WTe2 (tungsten telluride), Sb at the W position in a sheet, 1 out of 12; RPBE (remark: doubtful: it includes the strain energy of another functional's geometry); substitution energy E_sub 2.51 eV